crystal  symmetry  theory  remark  B0 [GPa]
tetragonal CoPtNiAl3  P4mm  MACE-MPA-0 (machine-learned potential)  -  187
monoclinic K6Au2IBr3  C2  PBEsol  -  14
orthorhombic Li3Zr3PdPt2Ga3  Imm2  PBEsol  -  137
CaLiYIn  F-43m  PBEsol  -  41
rhombohedral Ca4N2HCl  R-3m  PBE0  -  58
tetragonal Ag2GaAlSe4  I-4  PET-OMat-S+D3(BJ) (machine-learned potential)  -  58
monoclinic HfIn2N2  Pm  r2SCAN+D3(BJ)  -  123
monoclinic magnesium cyanamide  C2/m  PBEsol  doubtful: it relaxed to a cell whose proportions differ from the given one's by over 8%  102